crystal; symmetry; functional; theoretical E_g (ACBN0) [eV]
Sr5Bi2Te2; R3; PBEsol with ACBN0's U's; 1.24